* Na2LiGaF6 [Fm-3m]: r2SCAN formation energy per atom -3.01 eV atom⁻¹
* Hf2NbSb [P4/mmm]: SCAN+rVV10 formation energy per atom -0.40 eV atom⁻¹
* HfZr3V4Ge4 [I4mm]: SOGGA formation energy per atom -0.76 eV atom⁻¹
* Pt2SeS3 [P-3m1]: rev-vdW-DF2 formation energy per atom -0.49 eV atom⁻¹
* NaIn2I3 [Immm]: r2SCAN formation energy per atom -0.94 eV atom⁻¹
* YScPdCu [Amm2]: HSE06 (remark: doubtful: it includes the strain energy of another functional's geometry) formation energy per atom -0.63 eV atom⁻¹
* In3GaSb4 [Amm2]: r2SCAN+D3(BJ)-ATM formation energy per atom -0.20 eV atom⁻¹
* Zr4Rh4BiSb3 [P-43m]: optB88-vdW formation energy per atom -0.91 eV atom⁻¹
* CdHg4Te5 [Imm2]: LDA (remark: doubtful: it includes the strain energy of another functional's geometry) formation energy per atom -0.14 eV atom⁻¹
* PbCrF6 [R-3]: PBEsol formation energy per atom -2.43 eV atom⁻¹
* TiNbAl [P63/mmc]: WC formation energy per atom -0.33 eV atom⁻¹
* Ca2Mg2SiGe5 [Pm]: PBEsol formation energy per atom -0.21 eV atom⁻¹